A 2D sheet of ordered Bi2Se0.5Te2.5 (in-plane uniaxial ε = +2.4%, ⊥ shortest lattice translation) was studied in PBEsol, where its valence band maximum below the vacuum level equals 5.4 eV. Within HSE06, a 2D sheet of ordered Sn0.5Ge0.5O2 (uniaxial strain εxx = +1.6%, x ∥ shortest lattice vector) is found to have a valence band maximum below the vacuum level of 9.6 eV. A 2D sheet of MoO2 (molybdenum(IV) oxide) was studied in revPBE, where its valence band maximum below the vacuum level equals 6.6 eV. A 2D sheet of Bi2SeTe2 (in-plane uniaxial ε = -1%, ⊥ shortest lattice translation) was studied in PBEsol (remark: doubtful: the k-points may have missed a band edge, or a crossing of bands), where its valence band maximum below the vacuum level equals 5.9 eV. A 2D sheet of WS2 (tungsten(IV) sulfide) (under an in-plane biaxial strain of +3%) was studied in MS2, where its valence band maximum below the vacuum level equals 5.7 eV. Within HSE06@PBE, a sheet of WSeTe (+1% biaxial strain in its plane) (remark: doubtful) is found to have a valence band maximum below the vacuum level of 4.7 eV. Within PBE, a 2D sheet of Zr2HfS6 (in-plane uniaxial ε = +3%, ⊥ shortest lattice translation) is found to have a valence band maximum below the vacuum level of 6.3 eV. Within HSE06@PBE, a 2D sheet of ordered W0.5Mo0.5Se2 is found to have a valence band maximum below the vacuum level of 5.4 eV. A 2D sheet of Bi2Te3 (dibismuth tritelluride) was studied in r²SCAN+D3(BJ), where its valence band maximum below the vacuum level equals 5.6 eV. Within PBE0@PBE, a 2D sheet of PdPtS4 (under an in-plane biaxial strain of -1.5%) is found to have a valence band maximum below the vacuum level of 7.1 eV. Within LDA, a sheet of CdPb3O4 (+2.4% biaxial strain in its plane) (remark: doubtful) is found to have a valence band maximum below the vacuum level of 4.5 eV. Within PBEsol, a 2D sheet of MoO3 (molybdic anhydride) is found to have a valence band maximum below the vacuum level of 8.5 eV.